PBE+D3 predicts that a sheet of Sb4S3Se3 [P2/m] (3 layers) (remark: doubtful: the gap is so narrow that the bands may be inverted) has a me* of 0.14 m_e.
PBEsol gives triclinic YScTa2O8 [P1, no. 1] a me* of 2.04 m_e.